Simulation summary

The Si vacancy in 4H-silicon carbide (polytype 4H, site Si_h, q = +2, carrier scattering excluded, direction-averaged) was studied in HSE06 (partly with r²SCAN force constants) + T-matrix and Boltzmann transport (remark: the same calculation in r2SCAN missed its lab check on dopants that give free carriers; the defect's scattering is probably a little low; the change in the bonds probably reaches beyond the atoms calculated; rough, as it's largely extrapolated to long waves; from a small supercell, whose images affect the defect strongly; a lower structure may have been missed; this charge state may not be the stable one), where its κ$_L$ at 300 K with 1 × 10²¹ defects/cm³ equals 43.0 W m⁻¹ K⁻¹.